DFT results

compound; symmetry; case; method; computed band gap [eV]
LaLuSi2; Amm2; -; HSE06; 0.00
O2Se; Pmc21; at a pressure of 1 GPa; GLLB-SC; 6.06
Al2C2MoV3; P3m1; -; LDA; 0.00
C4H8N10O8; P-1; (001) in-plane biaxial strain of +1.5%; vdW-DF2; 2.61